Ir(111) with a terrace F density of 3.9 per nm², etch step *IrF4 + *F → IrF5(g) (the Ir is an adatom, and takes F from the terrace), A = 1.02 nm² per surface cell; transition-state theory on RPBE//r2SCAN+rVV10 (remark: not checked against measurements; the products lie above the transition state); log10[k(25 °C)/s⁻¹] for crossing the barrier: 2.7; log10[k(250 °C)/s⁻¹] for crossing the barrier: 7.2; log10[k(600 °C)/s⁻¹] for crossing the barrier: 9.6
amorphous InGaZnO4 cooled from the melt at 3 K/ps, In atom (bonded to 4 O and 1 H; to 4 O without the defect; 1.85 Å from the defect) at an O vacancy holding one H (charge -1; as H on metal; the missing O was bonded to 2 Ga and 1 Zn; nearest metals Zn at 1.4 Å, Ga at 1.4 Å, Ga at 2.0 Å, Zn at 3.4 Å and Zn at 3.7 Å); LAK on r2SCAN geometries (remark: such values missed their lab check, which had only other elements; a learned potential made the glass; it may ionize in a larger cell; metals trap two of the electrons, and in HSE06 such forms are almost never as stable as charge +1); quadrupole coupling constant C_Q of ¹¹⁵In: 302 MHz
OH-terminated amorphous Al2O3 (7.2 OH nm⁻²), reaction PCl3 → PCl2* + Cl*, slab cell with a surface area of 1.11 nm²; rev-vdW-DF2//r2SCAN+rVV10 (remark: not checked against measurements; one patch of a glass that a learned potential made; other bonds change too; the slab has a lower form); energy of the adsorbed products relative to the separated reactants, with surface annealing: -0.86 eV
Co6 cluster on Ru(0001), not reacted with the substrate; RPBE (remark: the same calculation in r2SCAN+rVV10 missed its lab check); energy of the heaped or upright form less the flat-lying form: 0.99 eV
gas-phase reaction CuCp(NCMe) → CuCp + MeCN, NCMe: acetonitrile; ωB97M-V//PBE0-D3(BJ) (remark: this method missed its lab check; unsure, as CCSD(T) disagrees); bond dissociation energy at 298 K (as an enthalpy): 133.9 kJ/mol; reaction free energy at 298 K and 1 bar: 91 kJ/mol; reaction free energy at 500 K and 1 bar: 59 kJ/mol; reaction free energy at 700 K and 1 bar: 27 kJ/mol
a regular C-C bond with added H near the interface of SiO2 on the polar faces of 4H-SiC (model 4), 1.1 Å into the 4H-SiC from interface 1, the Si face, (0001), of 4H-SiC against SiO2; hybrid DFT (HSE06) (remark: one site in one model; the defect moves or rebonds away from this site; the passivant doesn't stay bonded at the defect; not checked against measurements); binding energy (positive if bound) relative to interstitial H 7.2 Å into the 4H-SiC (Fermi level at the VBM of 4H-SiC): 1.31 eV
Gd–Si co-doped polar o-phase Hf0.5Zr0.5O2 (Pca2_1) with Gd on 12.5% and Si on 6.25% of cation sites, compensated by vacancies on 3.12% of O sites, stress-free, one Hf13Zr13Gd4Si2O62 SQS, homogeneous ferroelectric reversal, oxygen shifting across the cation planes via the Pbcm phase; DFT (r2SCAN) (remark: not checked against measurements; a more distorted form of the stress-free polar phase is lower); ferroelectric switching barrier: 178.1 meV per formula unit; E_reversed − E_initial (dopants fixed in place): 27.2 meV per formula unit; half the switched polarization along c: 72.7 μC cm⁻²
substitutional Ti at the Ir site 2.3 Å below the Al/Ir-terminated IrAl(110) surface; rev-vdW-DF2 (remark: this method missed its lab check on pure metals); E_sub (Ti replacing Ir, solid Ti and Ir as references): 0.43 eV; seg. energy (ref. like site at depth 4.4 Å, negative favors this site): -1.11 eV
symmetric [1-210] tilt GB on the (30-31) plane in hcp Re; DFT (r2SCAN) (remark: may depend on the cell's size); distance from the center of the largest interstitial hole to the nearest nucleus: 2.16 Å
α-quartz silica, As–O complex (As(Si)–O(i)), charge 0, spin 1/2, about C1 symmetry, nucleus: O with 1 Si at 1.61 Å and 1 As at 1.75 Å, 2.4 Å from the atom with the most spin; DD-PBE0 on HSE06 geometries; a_iso(¹⁷O): -5.90 MHz; oxygen-17 anisotropic hyperfine constant b, defined by A∥ = a + 2b: -5.56 MHz; e²qQ/h for ¹⁷O: -7.80 MHz; ∫(ρ↑ − ρ↓) dV over the atom's Voronoi cell: 0.023 electrons
6R-CaSi2 (R-3m), averaged over orientations, single crystal with fully diffuse surfaces; r2SCAN + a Boltzmann size-effect model (remark: not checked against measurements; its bulk resistivity comes from a calculation that missed its lab check); 295 K resistivity of a square nanowire, 5 nm × 5 nm cross-section: 136 μΩ-cm; 295 K resistivity of a square nanowire, 10 nm × 10 nm cross-section: 81.7 μΩ-cm; 295 K resistivity of a square nanowire, 20 nm × 20 nm cross-section: 54.0 μΩ-cm; 295 K resistivity of a square nanowire, 50 nm × 50 nm cross-section: 37.3 μΩ-cm
In-Ga-Zn oxide (amorphous, 2:1:3 metal atomic ratio), O atom (bonded to 1 In, 1 Ga and 2 Zn; 3.95 Å from the defect) at interstitial H (charge +1; as a hydroxyl; nearest metals Zn at 2.5 Å, Zn at 2.5 Å, In at 2.7 Å, Zn at 2.7 Å and In at 3.0 Å); HSE06 on r2SCAN geometries (remark: such values missed their lab check; a learned potential made the glass); oxygen-17 quadrupolar coupling C_Q: -2.57 MHz